solid Fe(C5H4Me)2, P21/c molecular crystal with 4 formula units in the primitive unit cell by PBE0-D4//rev-vdW-DF2 (remark: the same calculation in rev-vdW-DF2 missed its lab check on differences between like compounds; melting and decomposition are ignored; this method overstates metal-organics' vapor pressures, on average over tenfold) => vapour pressure at 25 °C expressed as log₁₀(p/Pa) 1.9, vapour pressure at 75 °C expressed as log₁₀(p/Pa) 3.8, vapour pressure at 125 °C expressed as log₁₀(p/Pa) 5.2, sublimation point at 1 Torr 304 K
Cu4(C3H9O3P)4(O2CCF3)4(cr) (SMILES code COP(OC)OC for C3H9O3P), type: molecular crystal, space group: P-1, Z (primitive): 2, model: ordered (actual crystal disordered) by PBE0-D4//rev-vdW-DF2 (remark: the same calculation in rev-vdW-DF2 missed its lab check on differences between like compounds; melting and decomposition are ignored; this method overstates metal-organics' vapor pressures, on average over tenfold) => vapour pressure at 125 °C expressed as log₁₀(p/Pa) 0.5
solid Pt2(CO)2Cl4, molecular crystal, space group P42/m, 2 formula units per primitive cell by rev-vdW-DF2 (remark: this method missed its lab check on differences between like compounds; melting and decomposition are ignored; this method overstates metal-organics' vapor pressures, on average over tenfold; this functional's sublimation energies depend on the pseudopotentials) => vapour pressure at -25 °C expressed as log₁₀(p/Pa) -0.3, vapour pressure at 25 °C expressed as log₁₀(p/Pa) 2.5, vapour pressure at 75 °C expressed as log₁₀(p/Pa) 4.5, sublimation point at 1 Torr 290 K
solid Ga2(C5H4N)2(Me)4 (C5H4N has SMILES [c-]1ccccn1), type: molecular crystal, space group: C2/c, Z (primitive): 4, model: ordered (actual crystal disordered) by r²SCAN-D4//rev-vdW-DF2 (remark: the same calculation in rev-vdW-DF2 missed its lab check on differences between like compounds; melting and decomposition are ignored; this method overstates metal-organics' vapor pressures, on average over tenfold) => vapour pressure at 25 °C expressed as log₁₀(p/Pa) -3.3, vapour pressure at 100 °C expressed as log₁₀(p/Pa) 0.7, vapour pressure at 150 °C expressed as log₁₀(p/Pa) 2.6, vapour pressure at 200 °C expressed as log₁₀(p/Pa) 4.0, sublimation point at 1 Torr 410 K